r2SCAN predicts that an O atom (neighbours Ga at 1.87 Å (which has 4 O), Zn at 1.93 Å (4 O), Zn at 2.06 Å (4 O), Zn at 2.20 Å (4 O); 2.64 Å from the defect) at an O vacancy (charge +1; the missing O was bonded to 1 In, 1 Ga and 2 Zn; nearest metals Zn at 1.9 Å, Ga at 2.0 Å, In at 2.5 Å, Zn at 2.9 Å and Ga at 3.7 Å) in amorphous InGaZnO4 quenched at 3 K/ps (remark: a learned potential made the glass; this form is never the stable one in HSE06) has an atomic s spin population ρs in the PAW sphere of 0.007 electrons and a p-orbital spin population in the atom's PAW sphere of 0.055 electrons.